rhombohedral TmNaO$_{2}$ (R$\bar{3}$m) / DFT-r2SCAN / formation enthalpy -3.1 eV atom⁻¹
monoclinic WBaO$_{3}$F$_{2}$ (P2$_{1}$) / DFT-HSE06 / static ε$_{r}$ 19
orthorhombic CoReSm (101) (Imma) / DFT-r2SCAN / surface energy per unit area 1.5 J/m^2
ZrSi (I41/amd), (112) surface / DFT-r2SCAN / surface energy per unit area 1.6 J/m^2
tetragonal Zn$_{3}$Ni$_{4}$Sc$_{3}$Ca$_{2}$Li$_{2}$Sb$_{7}$ (I$\bar{4}$m2) / DFT-HSE06 / atomic volume 20 Å³ per atom
monoclinic ZrCa$_{4}$N$_{3}$ (P2$_{1}$/m), wavelength: 633, thickness: 10 / r2SCAN, from the optical spectrum / intraband plasma energy ħω_p 2.20 eV
Ti2V2W2Zn (P4/mmm) / DFT-r2SCAN / formation enthalpy -0.1 eV atom⁻¹
Sr15LaBi12Br4 (I4/mmm) / r2SCAN+rVV10 / incompressibility 32 GPa
monoclinic Mg$_{3}$As$_{2}$I$_{12}$ (P2/m) / r2SCAN with independent particles and HSE06's gap / Abbe's number 6.8 / difference in optical absorption threshold between polarizations 0.17 eV / independent-particle electronic dielectric constant 5.38 / theoretical maximum solar cell efficiency for a film 500 nm thick 5.5 % / optical absorption coefficient α at 589 nm 0.00 per μm
cubic BiYRa$_{2}$O$_{6}$ (Fm$\bar{3}$m), temperature: 900, bands: hse06, carriers: electrons, doping: 19 / AMSET without the carriers' screening of phonons (r2SCAN's bands fitted to HSE06's, with spin-orbit coupling) / μ$_{n}$ at 900 K from AMSET 5 cm2/V·s / electron mobility μ$_{e}$ at 900 K along the second-highest-mobility axis (AMSET) 5 cm2/V·s / ratio of POP to total scattering rate for electrons in the pristine crystal at T = 900 K 96 % / intrinsic electron–polar-phonon scattering rate at 900 K 663.1 per ps / electron mobility at n = 10¹⁹ cm⁻³ and 900 K (AMSET) 5 cm2/V·s / electrical conductivity at an electron concentration of 10¹⁹ cm⁻³ and 900 K (AMSET) 7 S/cm
Ni9In6Ga2Sn (P6/mmm) / DFT-r2SCAN / atomic volume 16 Å³ per atom
trigonal Ga$_{2}$MgAs$_{2}$Te$_{2}$S$_{2}$ (P$\bar{3}$m1) / r2SCAN+rVV10 / formation enthalpy -0.6 eV atom⁻¹